monoclinic ordered GaI0.5Cl3.5 (space group C2) / r2SCAN+D4 / ρ 2.69 g/cm³ / energy relative to competing phases 25 meV per atom
hexagonal Pt3Y7 (space group P6_3mc) / DFT (PBEsol) / ρ 7.81 g/cm³ / D(E_F) 1.64 per eV per atom
trigonal NaO3TeTl (space group P3_1) / r2SCAN+rVV10 / ρ 6.34 g/cm³ / energy relative to competing phases 73 meV per atom / cohesive energy (E_coh) 3.69 eV/atom
monoclinic BaC2N2S2 (space group C2/m) / r2SCAN meta-GGA / ρ 2.68 g/cm³ / cohesive energy (E_coh) 5.23 eV/atom
ThSiTe (space group Cmmm) / r2SCAN+rVV10 / ρ 7.20 g/cm³ / cohesive energy (E_coh) 5.52 eV/atom / D(E_F) 0.112 per eV per atom [lab value: ThSiTe (tetragonal, P4/nmm): density 7.97 g/cm³ (powder, directly measured)]
trigonal SbSnTe4 (space group P-3m1) / r2SCAN+rVV10 / ρ 6.39 g/cm³ / cohesive energy (E_coh) 2.84 eV/atom
orthorhombic GePtS (space group Pmn2_1) / r2SCAN meta-GGA / ρ 9.39 g/cm³ / energy relative to competing phases 33 meV per atom / cohesive energy (E_coh) 4.82 eV/atom
Ir3Ge7-type Mo3Sb7 / r2SCAN meta-GGA / ρ 8.51 g/cm³ / energy relative to competing phases 1 meV per atom / cohesive energy (E_coh) 3.47 eV/atom / D(E_F) 0.90 per eV per atom
hexagonal Cd5PtY3 (space group P-6) / DFT (PBEsol) / ρ 8.37 g/cm³ / D(E_F) 0.72 per eV per atom
tetragonal F4PbSn / DFT (PBEsol) / ρ 6.93 g/cm³ [lab value: density 6.57 g/cm³ (tetragonal, X-ray density)]
Ca2CuAlSi2 (space group P-6m2) / r2SCAN meta-GGA / ρ 2.90 g/cm³ / energy relative to competing phases 76 meV per atom / D(E_F) 0.47 per eV per atom
CuAuTe (space group F-43m) / r2SCAN+rVV10 / ρ 10.75 g/cm³ / cohesive energy (E_coh) 3.41 eV/atom / D(E_F) 0.432 per eV per atom
Ruddlesden-Popper Ba2SnO4 (space group I4/mmm) / r2SCAN meta-GGA / ρ 6.60 g/cm³ / energy relative to competing phases -30 meV per atom / cohesive energy (E_coh) 5.28 eV/atom [lab value: Ba2SnO4 (I4/mmm): density 6.4 g/cm³ (nanostructure, experimental, nanocrystalline powder, hydrostatic in toluene)]
hexagonal H2Mo (space group P6_3mc) / r2SCAN meta-GGA / ρ 7.82 g/cm³ / energy relative to competing phases 61 meV per atom / D(E_F) 0.27 per eV per atom
tetragonal AcNi2 (space group I4_1/amd) / r2SCAN meta-GGA / ρ 9.32 g/cm³ / energy relative to competing phases 8 meV per atom / cohesive energy (E_coh) 4.48 eV/atom / D(E_F) 0.87 per eV per atom
tetragonal CuFSeSr (space group P4/nmm) / r2SCAN+rVV10 / ρ 5.80 g/cm³ / energy relative to competing phases -23 meV per atom / cohesive energy (E_coh) 4.70 eV/atom